Computed values

cubic yttrium(III) oxide, aluminum substituting for yttrium complexed with a hydrogen interstitial (Al(Y)–H(i)), charge +2, spin 1/2, on the Y site with 6 O at a mean 2.28 Å, about C1 symmetry, nucleus: H with 1 O at 0.98 Å and 2 Y at 2.74 Å, part of the defect, 3.6 Å from the atom with the most spin
functional: HSE
principal ¹H hyperfine value (smallest in size): -1.57 MHz
principal ¹H hyperfine value (middle in size): -2.17 MHz
principal ¹H hyperfine value (largest in size): 2.75 MHz